bare (110)-oriented tantalum surface, ordered monolayer of the thiol C11H25NS (R-SH → RS* + ½ H2, R = 11-aminoundecyl), 5.21 molecules per nm², 2 per cell by rev-vdW-DF2 (remark: this kind of calculation missed its lab check; such tilts were far too large) => average tail tilt angle from the surface normal 28 degrees
H-transfer step from adsorbed CH2NH2 to the Pt(111) surface, CH2NH2* → CHNH2* + H* by RPBE//rev-vdW-DF2 => Ea from the adsorbed reactant 0.98 eV